Compound	Space group	Case	Functional	Result
IrCuAl₂	Cmme	substitutional tin on the aluminum site (SnAl) (12-fold site), 1-in-24 replacement	HISS	average DOS within approximately ±0.4 eV of the Fermi level 0.103 states/eV per atom
HgGa₂S₂Se₂	P1	neutral gallium monovacancy (VGa) (site 1 of 2), 35-atom simulation cell	HSE	average displacement of first-nearest-neighbor atoms away from the defect site -0.169 Å; maximum atomic displacement in the host lattice 1.214 Å